Computed values

We ran revTPSS on L12 uranium trialuminide (remark: in its own antiferromagnetic order) and found that its net magnetic moment is 0.0 μB per atom.
We ran BEEF-vdW on KOs2O6 (Fd-3m) and found that its net magnetic moment is 0.0 μB per atom.
When perovskite KCoF3 (Pm-3m) is calculated with BEEF-vdW (remark: in its own antiferromagnetic order), the net magnetic moment is 0.0 μB per atom.
When CdCl2-type nickel iodide is calculated with vdW-DF2 (remark: in its own antiferromagnetic order), the net magnetic moment is 0.0 μB per atom.
When cementite (Fe3C) (Pnma) is calculated with PBEsol, the net magnetic moment is 1.2 μB per atom. When it is measured, the saturation moment per atom is 1.2 μB (cementite, 291 K, average per Fe atom at 18 C).
When Co₃Nb (P6₃mc) is calculated with LDA, the net magnetic moment is 0.3 μB per atom. In experiments on Co3Nb (C15, Fd-3m), the saturation moment per atom is 0.128 μB.
When MnPb₂O₄ (P4̄2₁c) is calculated with PBE+U, the net magnetic moment is 0.4 μB per atom.
When In₂Eu₃P₄ (Pnnm) is calculated with r2SCAN+D3, the net magnetic moment is 2.3 μB per atom.